At the r²SCAN level, Ba2CdF6 (barium cadmium fluoride) (space group I4/mmm) shows an electron effective mass of 0.57 mₑ.
According to AM05, KCO2H (space group Cmcm) (+2% biaxial strain in the (100) plane) has an electron effective mass of 2.02 mₑ.
According to GGA-PBEsol, F4O5Pb3Ti2 (space group I4/mmm) has an electron effective mass of 0.61 mₑ.
At the r²SCAN level, CaGaNO (space group Pca21) shows an electron effective mass of 0.32 mₑ.
At the rSCAN level, I4Rb2S (space group I4/mmm) shows an electron effective mass of 0.54 mₑ.
At the HSE level, AgBC4N4 (space group P-43m) (at 6 GPa) shows an electron effective mass of 2.64 mₑ.
According to GGA-PBEsol, Rb2NiCl5 (rubidium nickel chloride) (space group I4mm) has an electron effective mass of 1.58 mₑ.
At the LDA level, Ba2Cl2PTl (space group P-6m2) shows an electron effective mass of 0.32 mₑ.
According to GGA-PBEsol, HgS2TeZn2 (space group I-4m2) (at 6 GPa) has an electron effective mass of 0.09 mₑ.
At the HISS level, C5H10N10O2 (space group P-1) (remark: doubtful) shows an electron effective mass of 5.12 mₑ.
According to r²SCAN, Ag2HgGeSe2Te2 (space group P1) (remark: doubtful: the gap is so narrow that the bands may be inverted) has an electron effective mass of 0.19 mₑ.
At the r²SCAN level, Sr3Ga2O6 (space group I4/mmm) shows an electron effective mass of 0.38 mₑ.